Computed values

Q: What does r2SCAN give for SrTc₂P₂ (space group #139)?
A: The cell volume per atom is 18.7 Å^3/atom.

Task: estimate the r²SCAN+rVV10 result for InGa₂AlSb₄ (space group #31).
Answer: formation energy from the elements -0.19 eV per atom

Q: What does r²SCAN+rVV10, harmonic give for K2Zn3SnAs4 (space group Cm)?
A: The phonon cutoff frequency from r2SCAN is 260 cm-1, the phonon ω_min (r2SCAN, negative if imaginary, else 0) is 0 cm-1, the lowest zone-centre optical mode frequency calculated with r2SCAN (negative if imaginary) is 44 cm-1, the tin phonon band centre ω_av (r2SCAN) is 132 cm-1, the single-axis r.m.s. atomic displacement √⟨u²⟩ of Sn at T = 0 K (r2SCAN meta-GGA) is 0.0395 Å and the Sn-sublattice mean force constant at the r2SCAN level is 156 N/m.

Q: What does r²SCAN+rVV10 give for Cs₂SiP₂ (space group #72)?
A: The formation energy from the elements is -0.64 eV per atom.

Task: estimate the r²SCAN, of the electrons alone, at long wavelengths result for Na₄Al₃Ge₃O₁₂I (space group #218).
Answer: optical refractive index 1.569 and linear birefringence 0.000

Q: What does PBEsol, for the best-conducting or the mean polarisation give for YZrNbN₃ (space group #156) (wavelength: 633, thickness: 10)?
A: The lowest plasmon resonance energy (max-conductivity or avg. polarization) is 14.22 eV.

Q: What does PBEsol give for Sc₂AlSi₂ (space group #71)?
A: The D_calc is 3.35 g/cm³ and the DOS at E_F is 0.50 per eV per atom.

Q: What does r2SCAN give for Ir₃In₂S₂ (space group #166)?
A: The formation energy from the elements is -0.40 eV per atom.